PBEsol predicts that rhombohedral WSSe [R3m] has a hole mass (harmonic mean over directions) of 0.683 m_e. LDA gives InGaS2 [R3m] a hole mass (harmonic mean over directions) of 0.297 m_e. LDA predicts that monoclinic YTaO4 (yttrium tantalum oxide) [P21] has a hole mass (harmonic mean over directions) of 1.808 m_e. PBEsol gives triclinic Al5InWO12 (aluminum indium tungsten oxide) [P1] (remark: doubtful) a hole mass (harmonic mean over directions) of 3.144 m_e.